Simulation summary

surface reaction CHOH_ads → CH_ads + OH_ads over Mo(321) by r²SCAN+rVV10//rev-vdW-DF2 (remark: the same calculation in rev-vdW-DF2 missed its lab check) => activation barrier relative to the adsorbed reactant 0.16 eV
the reaction CoCl* → Co* + Cl* on Al/Co-terminated CoAl(110) by optB88-vdW//rev-vdW-DF2 (remark: the same calculation in rev-vdW-DF2 missed its lab check; the program warned about an electronic state) => activation barrier relative to the adsorbed reactant 0.47 eV
the reaction CHNH* → HCN* + H* on Cu(111) by rev-vdW-DF2 (remark: this method missed its lab check) => activation barrier relative to the adsorbed reactant 1.37 eV
CHCHC* → C₂H₂* + C* on Al-terminated θ-CuAl₂(001) by optB88-vdW//rev-vdW-DF2 (remark: the same calculation in rev-vdW-DF2 missed its lab check) => activation barrier relative to the adsorbed reactant 1.17 eV
surface reaction CHOH_ads → CH_ads + OH_ads over Pt(111) by r²SCAN+rVV10//rev-vdW-DF2 (remark: the same calculation in rev-vdW-DF2 missed its lab check) => activation barrier relative to the adsorbed reactant 1.04 eV
the reaction IrF6* → IrF5* + F* on Ir(111) precovered with 5.8 F per nm², 1.03 nm² cell by RPBE//rev-vdW-DF2 => activation barrier relative to the adsorbed reactant 0.46 eV, apparent activation barrier, referenced to the gas-phase reactant -0.31 eV, ΔE_a,app (covered − clean), with gas-phase reference states 0.43 eV
surface decomposition of CH₃OH* to CH₂OH* + H* on the Si termination of CoSi₂(111) by optB88-vdW//rev-vdW-DF2 (remark: the same calculation in rev-vdW-DF2 missed its lab check) => activation barrier relative to the adsorbed reactant 1.47 eV, apparent activation barrier, referenced to the gas-phase reactant 0.91 eV
the reaction CH3OH* → CH3O* + H* on Si-terminated TaSi2(10-12) by r²SCAN+rVV10//rev-vdW-DF2 (remark: the same calculation in rev-vdW-DF2 missed its lab check; the surface itself rearranges) => activation barrier relative to the adsorbed reactant 0.53 eV, apparent activation barrier, referenced to the gas-phase reactant -0.15 eV
cyclo[C(CHCH₂)CHCHCHCH]* + * → cyclo[C(CCH₂)CHCHCHCH]* + H* on IrAl(110) (Al/Ir-terminated) by r²SCAN+rVV10//rev-vdW-DF2 (remark: the same calculation in rev-vdW-DF2 missed its lab check) => activation barrier relative to the adsorbed reactant 1.03 eV
decomposition of surface-bound NH₂N to surface-bound NHN and hydrogen adatom on Ni(111) by rev-vdW-DF2 (remark: this method missed its lab check) => activation barrier relative to the adsorbed reactant 1.19 eV
reaction Al(N(CH3)2)2(Cp)* → Al(N(CH3)2)(Cp)* + N(CH3)2* on Al-terminated γ-TiAl(110) by RPBE//rev-vdW-DF2 => activation barrier relative to the adsorbed reactant 0.32 eV, apparent activation barrier, referenced to the gas-phase reactant -0.44 eV
the reaction RhCl(CO)2* → Rh(CO)2* + Cl* on Rh(111) precovered with 3.0 Cl per nm², 1.01 nm² cell by rev-vdW-DF2 (remark: this method missed its lab check on clean surfaces' barriers) => activation barrier relative to the adsorbed reactant 0.45 eV, apparent activation barrier, referenced to the gas-phase reactant -3.00 eV, ΔE_a,app (covered − clean), with gas-phase reference states 0.34 eV
Ta(NH₃)Cl₂* → Ta(HCl)(NH₂)Cl* on the N-terminated ε-TaN(101̄1) surface by r²SCAN+rVV10//rev-vdW-DF2 (remark: the same calculation in rev-vdW-DF2 missed its lab check; further bonds break past the saddle) => activation barrier relative to the adsorbed reactant 2.02 eV
the reaction TiCl* → Ti* + Cl* on Si/Ti-terminated C54-TiSi2(131) (axes a < b < c) by rev-vdW-DF2 (remark: this method missed its lab check) => activation barrier relative to the adsorbed reactant 0.82 eV
dissociation of adsorbed Ir(CH₂CHCH₂) into adsorbed Ir(CH₂CHCH) and an adsorbed H atom on Si-terminated IrSi(011) (axes b < a < c) by rev-vdW-DF2 (remark: this method missed its lab check; the barrier may be too low, as DFT didn't follow the whole path) => activation barrier relative to the adsorbed reactant 1.46 eV
loss of one H atom from adsorbed CH₃C(CH₃)CH₃ to the surface, forming CH₃C(CH₂)CH₃* and H*, on Si-terminated WSi₂(112) in the tetragonal phase by rev-vdW-DF2 (remark: this method missed its lab check) => activation barrier relative to the adsorbed reactant 1.76 eV